{"formula": "GaSb", "sg": "I-4m2", "case": "(100) surface, 16.6 Å film", "xc": "r²SCAN", "remark": "doubtful: it includes the strain energy of another functional's geometry", "surface formation energy [J m⁻²]": 0.41}
{"formula": "ε-TaN(101̄0) surface", "sg": "No. 189", "case": "film thickness 15.1 Å", "xc": "GGA-PBEsol", "remark": "doubtful: it includes the strain energy of another functional's geometry", "surface formation energy [J m⁻²]": 3.70}
{"formula": "ZrTiN2", "sg": "P4/mmm", "case": "(110) surface, 4.5 Å film", "xc": "GGA-PBEsol", "remark": "doubtful: it includes the strain energy of another functional's geometry", "surface formation energy [J m⁻²]": 1.56}
{"formula": "Ni₂HgSi(110) surface", "sg": "No. 123", "case": "film thickness 16.1 Å", "xc": "GGA-PBE", "surface formation energy [J m⁻²]": 0.89}
{"formula": "MnP-type PtSi(001) surface", "case": "film thickness 14.8 Å", "xc": "GGA-PBEsol", "surface formation energy [J m⁻²]": 1.73}
{"formula": "W₃Ge₂Si₄(010) surface", "sg": "No. 12", "case": "film thickness 9.2 Å", "xc": "PW91", "remark": "doubtful: it includes the strain energy of another functional's geometry", "surface formation energy [J m⁻²]": 2.01}
{"formula": "Ti₄MoN₅(100) surface", "sg": "No. 12", "case": "film thickness 8.6 Å", "xc": "PET-MAD-S 1.6 (machine-learned potential)", "surface formation energy [J m⁻²]": 2.86}
{"formula": "rutile-type SiO₂(110) surface", "case": "film thickness 12.0 Å", "xc": "non-SCC DFTB (tight binding)", "surface formation energy [J m⁻²]": 0.66, "experimental value": "SiO2 (phase not stated): mean surface energy = 0.307 J/m² (silica)"}